Simulation summary

With r²SCAN+rVV10, we obtain for In substituting for Ag (InAg) in B11 TiAg (1 in 16) a DOS near E$_{F}$ (about ±0.4 eV) of 0.549 states/eV per atom. With DFT (r2SCAN), we obtain for Mg substituting for In (MgIn) in InCrO$_{2}$ in R$\bar{3}$m, #166 (1 in 7) (remark: doubtful: it includes the strain energy of another functional's geometry) a substitution energy of -0.9 eV. With hybrid DFT (HSE06), we obtain for a neutral Li-on-Na antisite defect (LiNa) in NaLi$_{2}$AcP$_{2}$ in P$\bar{3}$m1, #164 (54-atom cell, from the pure elements) (remark: doubtful: it includes the strain energy of another functional's geometry) an E$_{form}$ of -0.3 eV. With PET-OMat-S (machine-learned potential), we obtain for AgCu3In in P-1 a bulk modulus B of 93 GPa. With r²SCAN+rVV10, we obtain for CsCl-type ScAg (110) (14.4 Å film) (remark: doubtful: it includes the strain energy of another functional's geometry) a surface energy σ of 1.4 J/m2. Calculations on AuCu$_{14}$Zn in Amm2, #38 with DFT (LDA) yield a DOS near E$_{F}$ (about ±0.4 eV) of 0.286 states/eV per atom. Calculations on Se$_{3}$S$_{5}$ in P1, #1 with TASK yield an electron effective mass m* of 0.57 mₑ. With hybrid DFT (HSE06), we obtain for Ga substituting for Ge (GaGe) (site 1 of 3) in La$_{2}$Ni$_{3}$AlGe$_{4}$ in P$\bar{4}$m2, #115 (25% Ga) a DOS near E$_{F}$ (about ±0.4 eV) of 0.339 states/eV per atom.